Simulation summary

crystal; case; functional; remark; ¹⁷O NMR quadrupolar coupling parameter C_Q [MHz]; quadrupolar asymmetry
a-InGaZnO4 (cooling rate 3 K/ps); "O atom (bonded to 3 In and 1 Ga; 3.30 Å from the defect) at interstitial H (charge -1; as a hydroxyl; nearest metals Ga at 2.4 Å, In at 2.4 Å, Zn at 2.4 Å, In at 2.7 Å and Ga at 3.4 Å)"; r2SCAN; "such values missed their lab check; a learned potential made the glass; metals trap two of the electrons, and in HSE06 such forms are almost never as stable as charge +1; includes a lasting rearrangement of the glass"; 3.50; 0.83